Within transition-state theory on r2SCAN+rVV10, a single Ru adatom on one layer of pseudomorphic Pd on Mo(110) (remark: not checked against measurements; the added element's arrangement is assumed) is found to have a k_hop per path along the easiest direction (T = 25 °C) of 70000 s⁻¹, a k_hop per path along the easiest direction (T = 100 °C) of 2.4e+06 s⁻¹, a k_hop per path along the easiest direction (T = 250 °C) of 1.3e+08 s⁻¹ and a k_hop per path along the easiest direction (T = 400 °C) of 1.2e+09 s⁻¹.

an aluminum film strained to the in-plane lattice constant of monolayer MoS₂ was studied in r2SCAN+rVV10 (remark: this method missed its lab check on wetting), where its layer 1 addition energy per atom, relative to the equilibrium bulk metal (negative: wets) equals 1.06 eV, its incremental formation energy per atom of layer 2 vs. unstrained bulk metal equals 0.28 eV, its incremental formation energy per atom of layer 3 vs. unstrained bulk metal equals 0.15 eV, its difference in surface energy between the 1 ML-covered and clean substrate, film atoms referenced to the bulk metal equals 1.95 J m⁻² and its binding energy per atom of the first monolayer relative to free atoms (positive = bound) equals 2.68 eV.

Within LAK ΔSCF on r2SCAN geometries, a metal with a share of the trapped electrons at interstitial H (charge -1; with two electrons trapped on metals) in low-density amorphous structure of InGaZnO₄ at 4.75 grams per cubic centimetre (remark: not checked against measurements; a learned potential made the glass; without the cell's charged background, about 0.2 eV higher per unit of positive charge; some sites may ionize in a larger cell; most sites include a lasting rearrangement of the glass; most sites are probably less stable than at charge +1) is found to have a mean Ga 2p core-level binding-energy shift over 5 Ga sites (relative to the Ga mean in the defect-free film) of -0.77 eV, a ΔEB(Ga 2p) relative to the Ga average in the defect-free film (minimum of 5 Ga sites) of -1.07 eV and a Ga 2p binding energy minus its mean over Ga atoms in the defect-free film, highest of 5 sites where the atom in question is Ga of -0.55 eV.

the gas-phase dissociative electron attachment e⁻ + HfH3(SH) → HfH2(SH)⁻ (rearranged) + H was studied in B2GP-PLYP-D3(BJ)//ωB97X-D3(BJ) (remark: not checked against measurements), where its 0 K thermochemical limit for the reaction equals -0.14 eV.

Within ωB97X-D3(BJ), gaseous Cr(PF3)2⁺ (sextet, cation of: bis(trifluorophosphine)chromium) is found to have a Cr partial atomic charge (Hirshfeld) of 0.42 e, a Hirshfeld charge on each trifluorophosphine ligand of 0.29 e, a net Hirshfeld spin population at the Cr site of 4.75 and a Hirshfeld spin population on each trifluorophosphine ligand of 0.12.

Within ωB97M-V//ωB97X-D3(BJ), the gas-phase dissociation CMe⁻ → C + CH3⁻ (remark: not checked against measurements) is found to have a reaction energy for dissociation at 0 K of 4.20 eV.

Within RPBE//r2SCAN+rVV10, the etch step (*Si)3SiCl + H2O(g) + H2O(g) → (*Si)3Si(OH) + HCl(g) + H2O(g) (H2O replacing Cl, with a second H2O as the proton's relay) on Si(111) covered by 1 ML Cl (one per top Si atom) (1.15 nm² cell) (remark: r2SCAN+rVV10 missed its lab check on barriers) is found to have an E(TS) − E(adsorbed state) of 1.54 eV, a TS energy relative to separated reactants of 1.45 eV, an Ea,rev (from the adsorbed products) of 1.61 eV and an overall activation energy with desorption included, taken as the largest climb from any state to a later one of 1.71 eV.

Within r2SCAN meta-GGA, the 13 O atoms (those within 4 Å of the defect) at an O vacancy (charge 0; the missing O was bonded to 3 In; nearest metals In at 1.7 Å, In at 2.0 Å, In at 2.1 Å, In at 3.7 Å and In at 3.7 Å) in a-In-Ga-O (cation ratio In:Ga = 3:1) (remark: not checked against measurements; a learned potential made the glass; the structure isn't a minimum in HSE06; it may ionize in a larger cell) is found to have a site-averaged initial-state O 1s CLBE shift relative to the same sites without the defect of 0.11 eV.